{"formula": "Mo₂STe₃", "sg": "P3m1", "case": "neutral S interstitial, 24-atom simulation cell", "xc": "HSE06 hybrid DFT", "calculated occupied-unoccupied gap [eV]": 0.071, "total spin moment per cell [μ_B]": 0.000, "maximum local spin moment [μ_B]": 0.000}
{"formula": "CsCl-type MgPd", "sg": "Pm-3m", "case": "(110) surface, 9.0 Å film", "xc": "DFT (PBE)", "electronic density of states near the Fermi level (within about 0.2 eV) [states/eV per atom]": 0.426}
{"formula": "InGa₂N₃", "sg": "P6₃mc", "case": "Mn substitutional on Ga (site 1 of 2), on 1 of 12 sublattice sites", "xc": "PET-OMat-S (machine-learned potential)", "ΔE_sub [eV]": 1.5}
{"formula": "(0 1 0) PtAuSn₈ surface", "sg": "C222", "case": "slab thickness = 5.9 Å", "xc": "r2SCAN meta-GGA", "surface energy σ [J/m2]": 0.3}
{"formula": "PtF4", "sg": "Fdd2", "xc": "rSCAN", "calculated bandgap energy [eV]": 1.6}
{"formula": "(112̄0) EuGe2-type SrGe₂ surface", "case": "slab thickness = 4.1 Å", "xc": "r2SCAN meta-GGA", "surface energy σ [J/m2]": 0.7}
{"formula": "MgZnSn2O6", "sg": "R3", "case": "neutral Zn-on-Sn antisite (site 2 of 2), 40-atom cell", "xc": "PBE+D3(BJ)", "total spin moment per cell [μ_B]": 2, "maximum local spin moment [μ_B]": 0.234}
{"formula": "CsTlSnCl₆", "sg": "F4̄3m", "xc": "DFT (PBEsol)", "remark": "doubtful: the cell and its end members may not have kept one structure", "formation energy referenced to the Fm3̄m phases of Tl₂SnCl₆ and Cs₂SnCl₆ [meV atom⁻¹]": 6.005}